| Crystal | Space group | Functional | Result |
|---|---|---|---|
| MgPdAgZn | F-43m | r2SCAN | Pd 4d PDOS at E<sub>F</sub> (states/eV/Pd atom) 0.17; Ag 4d PDOS at E<sub>F</sub> (states/eV/Ag atom) 0.038; Zn 3d PDOS at E<sub>F</sub> (states/eV/Zn atom) 0.005 |
| CeCuNpS<sub>4</sub> | P2<sub>1</sub>/m | r2SCAN | Ce 5d PDOS at E<sub>F</sub> (states/eV/Ce atom) 0.011; Ce 4f PDOS at E<sub>F</sub> (states/eV/Ce atom) 1.79; Cu 3d PDOS at E<sub>F</sub> (states/eV/Cu atom) 0.032; Np 6d PDOS at E<sub>F</sub> (states/eV/Np atom) 0.011; Np 5f PDOS at E<sub>F</sub> (states/eV/Np atom) 0.13; S 3p PDOS at E<sub>F</sub> (states/eV/S atom) 0.042 |
| Co<sub>5</sub>Al<sub>3</sub> | Cmmm | r2SCAN | Co 3d PDOS at E<sub>F</sub> (states/eV/Co atom) 0.19; Al 3p PDOS at E<sub>F</sub> (states/eV/Al atom) 0.16 |
| SrY<sub>5</sub>Ag<sub>6</sub> | Cmmm | r2SCAN | Sr 4d PDOS at E<sub>F</sub> (states/eV/Sr atom) 0.62; Y 4d PDOS at E<sub>F</sub> (states/eV/Y atom) 0.87; Ag 4d PDOS at E<sub>F</sub> (states/eV/Ag atom) 0.056 |
| Ca<sub>2</sub>Zn<sub>10</sub>Al | Pnnm | r2SCAN | Ca 3d PDOS at E<sub>F</sub> (states/eV/Ca atom) 0.46; Zn 3d PDOS at E<sub>F</sub> (states/eV/Zn atom) 0.006; Al 3p PDOS at E<sub>F</sub> (states/eV/Al atom) 0.28 |
| Ca3Rh2Zn4 | C2/m | r2SCAN | Ca 3d PDOS at E<sub>F</sub> (states/eV/Ca atom) 0.30; Rh 4d PDOS at E<sub>F</sub> (states/eV/Rh atom) 0.32; Zn 3d PDOS at E<sub>F</sub> (states/eV/Zn atom) 0.007 |
| CuCo<sub>3</sub>Pd<sub>2</sub>Se<sub>8</sub> | R3m | r2SCAN | Cu 3d PDOS at E<sub>F</sub> (states/eV/Cu atom) 0.29; Co 3d PDOS at E<sub>F</sub> (states/eV/Co atom) 0.57; Pd 4d PDOS at E<sub>F</sub> (states/eV/Pd atom) 0.44; Se 4p PDOS at E<sub>F</sub> (states/eV/Se atom) 0.46 |
| Co<sub>3</sub>GaSn<sub>5</sub> | C2/m | r2SCAN | Co 3d PDOS at E<sub>F</sub> (states/eV/Co atom) 0.28; Ga 4s PDOS at E<sub>F</sub> (states/eV/Ga atom) 0.027; Ga 4p PDOS at E<sub>F</sub> (states/eV/Ga atom) 0.20; Sn 5s PDOS at E<sub>F</sub> (states/eV/Sn atom) 0.021; Sn 5p PDOS at E<sub>F</sub> (states/eV/Sn atom) 0.16 |